Calculated properties

| formula | symmetry | theory | result | lab value |
|---|---|---|---|---|
| lead cyanamide | Pnma, #62 | r²SCAN+rVV10 | density ρ 6.61 g/cm3; E_compound − E_competing phases 53 meV atom⁻¹; cohesive energy of the solid 5.07 eV/atom | density 6.8 g/cm³ |
| potassium iridium boride (KIrB) | P63/mmc, #194 | r2SCAN | density ρ 7.02 g/cm3; cohesive energy of the solid 4.82 eV/atom; density of states at the Fermi level 0.19 per eV per atom | - |
| lead titanium rhenium oxide (Pb2TiReO6) | C2/m, #12 | r²SCAN+U | density ρ 9.89 g/cm3; E_compound − E_competing phases 58 meV atom⁻¹ | - |
| calcium copper silicide (CaCu2Si2) | I4/mmm, #139 | PBE | density ρ 4.52 g/cm3; E_compound − E_competing phases -50 meV atom⁻¹; cohesive energy of the solid 4.02 eV/atom; density of states at the Fermi level 0.31 per eV per atom | - |
| cobalt oxyhydroxide | R3m, #160 | r²SCAN+U | density ρ 4.96 g/cm3; E_compound − E_competing phases -20 meV atom⁻¹ | CoO(OH) (NaHF2 type, R-3m): density 4.92 g/cm³ (X-ray density, X-ray powder diffraction) |
| HfPt4 | P4/mmm | r2SCAN | density ρ 19.98 g/cm3; E_compound − E_competing phases 16 meV atom⁻¹; cohesive energy of the solid 6.74 eV/atom; density of states at the Fermi level 0.49 per eV per atom | - |
| Eu2BeZnSi2 | Pmmn | r2SCAN | density ρ 5.77 g/cm3; E_compound − E_competing phases 16 meV atom⁻¹; cohesive energy of the solid 3.68 eV/atom; density of states at the Fermi level 0.76 per eV per atom | - |
| antifluorite lithium selenide | - | r²SCAN+rVV10 | density ρ 2.91 g/cm3; E_compound − E_competing phases -325 meV atom⁻¹; cohesive energy of the solid 3.40 eV/atom | density 2.91 g/cm³, cohesive energy 3.34 eV per atom (heats of formation) |
| Zr-Re-Mn compound ZrReMn | Imma, #74 | PBE | density ρ 11.37 g/cm3; E_compound − E_competing phases -4 meV atom⁻¹; cohesive energy of the solid 6.28 eV/atom; density of states at the Fermi level 0.87 per eV per atom | - |
| Li2AlBS4 | I-4, #82 | r2SCAN | density ρ 2.15 g/cm3; E_compound − E_competing phases 25 meV atom⁻¹ | - |
| KAg(CO3)F | Pmc21, #26 | PBEsol | density ρ 3.68 g/cm3; density of states at the Fermi level 0.21 per eV per atom | - |
| bismuth manganese tantalum oxide (BiMnTaO6) | P-31c, #163 | r²SCAN+U | density ρ 7.92 g/cm3 | - |